[MACE-MPA-0 (machine-learned potential)] hexagonal TaNbC₂ (P6̄m2, No. 187): isotropic shear modulus μ (Hill approximation) = 77.41 GPa, Hill-averaged Young's modulus = 212.9 GPa, second-order elastic constant C11 = 392.4 GPa, second-order elastic constant C12 = 328.2 GPa, second-order elastic constant C13 = 146.2 GPa, second-order elastic constant C33 = 537.0 GPa
[SevenNet-0 (machine-learned potential)] rhombohedral LaAuCu₂ (R3m, No. 160): isotropic shear modulus μ (Hill approximation) = 23.28 GPa, Hill-averaged Young's modulus = 63.85 GPa, second-order elastic constant C11 = 127.9 GPa, second-order elastic constant C12 = 75.20 GPa, second-order elastic constant C13 = 61.47 GPa, second-order elastic constant C33 = 103.0 GPa
[PBEsol] Si3Ge2Sn (I-4m2): isotropic shear modulus μ (Hill approximation) = 45.24 GPa, Hill-averaged Young's modulus = 112.7 GPa, second-order elastic constant C11 = 137.9 GPa, second-order elastic constant C12 = 34.82 GPa, second-order elastic constant C13 = 50.13 GPa, second-order elastic constant C33 = 119.0 GPa
[MACE-MPA-0 (machine-learned potential)] SrCuGe2 (R-3m): isotropic shear modulus μ (Hill approximation) = 23.29 GPa, Hill-averaged Young's modulus = 61.25 GPa, second-order elastic constant C11 = 99.98 GPa, second-order elastic constant C12 = 44.74 GPa, second-order elastic constant C13 = 32.62 GPa, second-order elastic constant C33 = 82.07 GPa